Calculated properties

the aqueous equilibrium [Ce(H2O)8]³⁺ + C3H6NO2⁻ ⇌ [Ce(C3H6NO2)(H2O)6]²⁺ + 2 H2O, ligand, in any protonation state: β-alaninate by PBE0-D3(BJ)/SMD//B3LYP-D4 with no outer waters (remark: the same calculation in ωB97M-V/SMD missed its lab check; the method's mean absolute error on like measurements is 10.0 log units) -> log10 K_assoc at T = 25 °C 10.5
amorphous Ga-Zn oxide (Ga:Zn = 5:1), Ga atom (neighbours O at 1.87, 1.88, 1.90 and 1.92 Å; nearest metal Ga at 2.94 Å; 2.16 Å from the defect) at an O vacancy (charge +2; the missing O was bonded to 3 Ga; nearest metals Ga at 1.9 Å, Ga at 2.2 Å, Ga at 2.3 Å, Ga at 3.0 Å and Ga at 3.5 Å) by HSE06 ΔSCF on r2SCAN geometries (remark: not checked against measurements; a learned potential made the glass; without the cell's charged background, about 0.2 eV higher per unit of positive charge) -> Ga 2p core-level shift (CLS) from the mean Ga binding energy in the pristine film 0.62 eV
wurtzite AlN (P63mc), Be on Al's site next to a vacancy of N, net spin 0 μB at charge 0 and 1 μB at charge -1 by HSE06 (remark: such barriers missed their lab check, and real ones can be far lower) -> classical electron capture barrier at charge 0 from the configuration coordinate diagram 0.03 eV, Marcus barrier for electron capture in charge state 0 0.03 eV
MgO (Fm-3m), Ti on Mg's site next to interstitial H, charge 0, C3v symmetry by RPBE at r2SCAN's lattice -> H–Ti bond length at the defect 1.617 Å
gas-phase ligand exchange YCp3 + Al(CH3)3 → Y(CH3)Cp2 + Al(CH3)2Cp by PW6B95-D3(BJ)//ωB97X-D3(BJ) (remark: not checked against measurements) -> enthalpy of reaction at 298 K 122.7 kJ/mol
cubic Cu (Fm-3m), (100) cleavage with Mo replacing Cu atoms at the fracture plane, 3.92 Mo atoms/nm² (1 per 4 primitive surface cells), charge-neutral supercell, cleaved between atomic layers 1.79 Å apart by r2SCAN (remark: not checked against measurements) -> change in rigid work of separation per Mo atom relative to the pure crystal 0.44 eV, theoretical cohesive strength for rigid-block separation 25.0 GPa, change in peak cohesive stress (σ_max − σ_max,pure)/σ_max,pure 6.3 %
amorphous In-Ga-Zn oxide (In:Ga:Zn = 2:1:3), O atom (bonded to 1 In and 3 Zn; 3.36 Å from the defect) at an O vacancy (charge +2; the missing O was bonded to 1 Ga and 3 Zn; nearest metals Zn at 2.2 Å, Ga at 2.2 Å, Zn at 2.2 Å, Zn at 2.6 Å and Ga at 3.2 Å) by r2SCAN (remark: not checked against measurements; a learned potential made the glass; includes a lasting rearrangement of the glass; without the cell's charged background, about 0.2 eV higher per unit of positive charge; with the core hole its sign may differ) -> initial-state O 1s core-level binding energy shift relative to the O average in the defect-free film 0.03 eV, initial-state O 1s core-level shift (CLS) from the same atom's binding energy in the pristine structure -0.13 eV
HfN (Fm-3m), He trapped at a vacancy of N, He next to 3 Hf and 3 N by r2SCAN (remark: rough, from a coarse k-mesh) -> trace of the relaxation volume tensor 3.5 Å³
[ReO3(OH)(H2O)](aq) + C4H6O6(aq) = [ReO3(C4H5O6)(H2O)](aq) + H2O, ligand, in any protonation state: L-tartrate by ωB97M-V/SMD//B3LYP-D4 with 12 explicit outer waters plus a DLPNO-CCSD(T) correction found without them (remark: not checked against measurements, and ωB97M-V/SMD's mean absolute error on binding constants is 2.5 log units; a species may have a lower form) -> decimal logarithm of the equilibrium constant K at 25 °C 5.4
pristine (110) facet of Nb, ordered monolayer of the thiol C8H18S (R-SH → RS* + ½ H2, R = octyl), coverage 4.34 molecules nm⁻², 1 per surface cell by BEEF-vdW on rev-vdW-DF2 geometries (remark: not checked against measurements) -> grafting energy per molecule from the vapour onto the ungrafted surface (favourable when negative) -2.97 eV, work function of the bare surface 4.68 eV
TiN(100) slab, bare before N was replaced by 2 O at 11.2 per nm², recoil ejection of TiO from the surface, recoil of 11.08 eV along the outward normal given to the entire TiO group with the ligands it shares with neighbours, 4 Ti–O and 2 O–Ti surface bonds, Ti 0.44 Å beneath the top atom, cell area 0.71 nm², 0 K, one trajectory by r2SCAN molecular dynamics -> maximum restoring force on TiO 4.33 eV/Å, outward normal displacement Δz of TiO at the force maximum 1.31 Å, off-normal angle of the TiO trajectory as it gets clear of the surface 32 °, lateral kinetic energy of TiO as it clears the surface 0.16 eV, internal (rotational + vibrational) kinetic energy of the ejected TiO as it comes clear 0.34 eV, Ek(slab) when the TiO gets clear of the surface 1.74 eV
Ge(111), with one Cl on each top Ge atom, after adsorbing 6.4 Cl per nm², 1.25 nm² cell by r2SCAN+rVV10 (remark: a rebuilt layer, which a real surface needn't reach) -> mean net atomic charge (Bader) before modification, surface Ge that gains 1 added Cl neighbors -0.01 e, mean Bader charge of surface Ge bonded to 1 added Cl, after modification 0.52 e, mean Ge–Ge back-bond length before modification, for back bonds that stay intact, surface Ge bonded to 1 of the added Cl 2.444 Å, average length of the unbroken Ge–Ge back bonds after surface modification, for surface Ge atoms with 1 added Cl attached 2.513 Å
cubic RuTi (Pm-3m), lanthanum diffusion via vacancies, begun from La on an Ru site and an Ru vacancy, lowest pair configuration with La relocated to an Ti site by RPBE on r2SCAN geometries (remark: not checked against measurements; a structure wasn't relaxed in its final electronic state; may not be converged with the cell's size; the host rearranges differently round the pair and the lone vacancy) -> solute–vacancy binding energy (positive = attractive) 1.34 eV
amorphous InGaZnO4 (cooled at 3 K/ps), interstitial H (charge 0; as H on metal; nearest metals Zn at 1.7 Å, Ga at 2.1 Å, Zn at 2.8 Å, Ga at 3.2 Å and In at 3.4 Å) by HSE06 (remark: not checked against measurements; a learned potential made the glass) -> −U/2 with U = E(q+1) + E(q−1) − 2E(q), positive if this form is never stable, counting only the hydride at -1 2.21 eV
tetragonal ZrSiO4 (I41/amd), aluminum substituting for silicon paired with yttrium substituting for zirconium (Al_Si–Y_Zr), charge -1, spin 1/2, about Cs symmetry, nucleus: Y with 8 O at 2.18 to 2.41 Å, part of the defect, 2.3 Å from the atom with the most spin by PBEsol on HSE06 geometries -> ∫(ρ↑ − ρ↓) dV over the atom's Voronoi cell -0.004 electrons
otherwise clean GaN(10-10) with one Sc atom in the nearest like top site that isn't bonded to the site, reaction H* + H* → H2(g) (recombinative desorption) at two bonded surface atoms (Ga-H and N-H), periodic surface cell, 1.32 nm² by r2SCAN+rVV10 (remark: not checked against measurements) -> energy of reaction to the separated products 1.97 eV, surface reaction energy excluding product desorption 1.70 eV, desorption energy of the gas-phase product 0.27 eV
hexagonal Ta2AlC (P63/mmc), V_C–B complex by r2SCAN (remark: not checked against measurements; the lowest interstitial has a host atom off its site, which may take a high barrier to reach; in the undisturbed crystal it would dissolve less, bind to vacancies more strongly and perhaps move faster) -> log₁₀ cv for 50% B trapping at 100 °C (cv in vacancies per host atom) -40.4, log₁₀ cv for 50% B trapping at 400 °C (cv in vacancies per host atom) -22.3, log₁₀ cv for 50% B trapping at 800 °C (cv in vacancies per host atom) -13.9
HfZrO4 (Pc), aluminum substituting for hafnium paired with tantalum substituting for hafnium (Al_Hf–Ta_Hf), polar orthorhombic phase, Hf and Zr in alternate (001) planes, charge -1, spin 1/2, about C1 symmetry, nucleus: Al with 6 O at 1.89 to 2.12 Å, part of the defect, 3.75 Å from the atom with the most spin by r2SCAN on HSE06 geometries -> aluminum-27 nuclear quadrupole coupling eQV_zz/h 2.45 MHz, ∫(ρ↑ − ρ↓) dV over the atom's Voronoi cell 0.000 electrons
initially bare Mo(100), then modified (added Cl: 5.1 per nm²), recoil ejection of Cl from the surface, kick along the outward normal to the Cl atom, which has 2 Cl-Mo bonds to the surface and is outermost, 0.79 nm² cell at 0 K by r2SCAN molecular dynamics (remark: this method missed its lab check on differences between elements' cohesive energies; the fragment may still share charge with the slab where its flight was stopped) -> min. recoil energy required for ejection 4.76 eV, threshold recoil energy as a multiple of the removal energy without relaxation 1.03
an extra F atom in amorphous Ti42C17N41, mean over cells by r2SCAN on a learned potential's geometries (remark: a learned potential made the glass; too high, as those sites weren't relaxed in DFT) -> median ΔE_site of the other sites above the global-minimum site 2.83 eV
vitreous La2Si2O7, reaction La-O + NH3 → La-NH2 + H-O of one molecule with one La-O bond, one typical bond of length 2.64 Å, attacked La linked to 8 O, leaving O linked to 1 Si and 3 La making 94°, 98° and 113° with the bond, clean site before exposure by r2SCAN+rVV10 (remark: a learned potential made the glass) -> q_Bader(attacked La) 2.22 e, Bader charge on the leaving O atom -1.56 e
the reaction Si3H8* → SiH3SiH2SiH2* + H* on Si-terminated NbSi2(10-12) precovered with 3.9 N(CH3)2 per nm², 1.53 nm² cell by harmonic transition-state theory on RPBE//rev-vdW-DF2 (remark: the surface itself rearranges; the layer rearranges into a higher form than its reference, and a lower one may exist; any barrier to entering the layer is left out) -> log10 of the unblocked reaction probability per gas-surface encounter at 300 °C (no blocking by the layer) -19.2
zinc-blende ZnSe (F-43m), Sb on Se's site, charge -1, no free-carrier scattering, 1e20 defects/cm³ by r2SCAN + T-matrix and Boltzmann transport (remark: this method missed its lab check on dopants that give free carriers; the change in the bonds probably reaches beyond the atoms calculated) -> mean phonon-defect scattering rate τ⁻¹ at 0.5 THz from the mass perturbation VM alone 0.0078 ns⁻¹, mean phonon-defect scattering rate τ⁻¹ at 1 THz from the mass perturbation VM alone 0.18 ns⁻¹, mean phonon-defect scattering rate τ⁻¹ at 1.5 THz from the mass perturbation VM alone 1.9 ns⁻¹, mean phonon-defect scattering rate τ⁻¹ at 2 THz from the mass perturbation VM alone 6.2 ns⁻¹, mean phonon-defect scattering rate τ⁻¹ at 3 THz from the mass perturbation VM alone 3.3 ns⁻¹
near-interface W_Ga plus H in an a-HfO2/a-InGaZnO4 stack, in the amorphous InGaZnO4, 2.8 Å away from interface 1 by HSE06 (remark: one site in one model; includes a wider rearrangement of the stack; an unsure charge correction; its depth differs with its charge; not checked against measurements) -> passivation reaction energy at the midgap Fermi level of amorphous InGaZnO4, chemical potential set by H2 molecules (negative if exothermic) -1.84 eV
hydroxylated anatase TiO2(001), with 4.7 terminal OH per nm², surface O atom (bonded to Ti; accepting an H bond from O; 0.4 Å below the adsorbate-free surface's top heavy atom) beside reacted Ti(NMe2)4 (turned into C8H25N4Ti (with H from the slab, on O)), coverage 0.78 per nm² by r2SCAN+rVV10 (remark: the real surface's full reconstruction is left out; other products may be lower) -> O-Ti bond distance 1.69 Å, d(H···A) of the H-bond accepted from O 1.39 Å
zinc blende Al0.67Sc0.33N with P on 2.08% of the anion sites, 0 GPa, Al32Sc16PN47 quasirandom supercell, single configuration by PBEsol (remark: not checked against measurements) -> ΔE relative to wurtzite 100.2 meV per formula unit
SiH2I2* dissociation to SiHI2* and H* on the Co/Si-terminated CoSi(100) surface with 13.7 preadsorbed Si atoms per nm², cell cross-section 1.17 nm^2 by rev-vdW-DF2 (remark: this method missed its lab check on clean surfaces' barriers) -> Ea from the adsorbed reactant 0.33 eV, reverse Ea relative to isolated adsorbed products 1.36 eV, transition-state energy relative to the gas-phase reactant -0.29 eV
2-atom Nb cluster on clean Si(100), p(2×2) asymmetric-dimer reconstruction by r2SCAN+rVV10 (remark: this method missed its lab check; reactions weren't searched for, so a lower one may exist) -> energy of the configuration with broken surface bonds relative to the lowest-energy intact one -0.63 eV
amorphous In-Ga-O with In:Ga = 3:1, O atom (bonded to 2 In and 1 Ga; to 3 In and 1 Ga without the defect; 3.08 Å from the defect) at an O vacancy with one H 2.3 Å away (charge -1; as H on metal; the missing O was bonded to 4 In; the metals nearest to the vacant site are Ga at 1.6 Å, In at 2.2 Å, In at 2.3 Å, In at 2.6 Å and In at 3.7 Å) by LAK on r2SCAN geometries (remark: such values missed their lab check; a learned potential made the glass; it may ionize in a larger cell; metals trap two of the electrons, and in HSE06 such forms are almost never as stable as charge +1) -> oxygen-17 quadrupolar coupling C_Q 3.25 MHz
CH3CH2I on Ru(0001) with 1.9 chd nm⁻² preadsorbed, 1.59 nm² cell, chd: 1,3-cyclohexadiene by r2SCAN+rVV10//rev-vdW-DF2 (remark: the same calculation in rev-vdW-DF2 missed its lab check on clean surfaces) -> binding energy to the surface (negative if bound) -1.27 eV
Ce-doped In2O3 (Ia-3, 6.25% of In sites substituted, 1.9×10²¹ cm⁻³), periodic supercell, dopant charge state q = 0, site next to 6 O, undoped r2SCAN cell parameters, site point group 2, SOC not included by TASK on r2SCAN geometries (remark: not checked against measurements; another form is close in energy, and other methods may prefer it; dopant states pin the Fermi level, so the carrier count is an estimate) -> mean energy of the minority-spin Ce f level in the conduction band (above the valence band edge) 5.37 eV, bottom of the minority-spin Ce f level in the conduction band (above the valence band edge) 5.14 eV, top of the minority-spin Ce f level in the conduction band (above the valence band edge) 5.66 eV, filling of the minority-spin Ce f level in the conduction band 0.0 %, share on Ce of the minority-spin Ce f level in the conduction band 92 %
a-In–Ga–Zn–O with cation ratio In:Ga:Zn = 5:1:6, O atom (bonded to 2 In and 1 Zn; 3.18 Å from the defect) at interstitial H (charge -1; as H on metal; nearest metals Zn at 1.6 Å, Zn at 1.7 Å, In at 3.1 Å, In at 3.4 Å and Zn at 3.4 Å) by r2SCAN (remark: not checked against measurements; a learned potential made the glass; usually not the lowest form at this charge; includes a lasting rearrangement of the glass; without the cell's charged background, about 0.2 eV higher per unit of positive charge; with the core hole its sign may differ) -> initial-state O 1s core-level binding energy shift relative to the O average in the defect-free film -0.19 eV, initial-state O 1s core-level shift (CLS) from the same atom's binding energy in the pristine structure 0.09 eV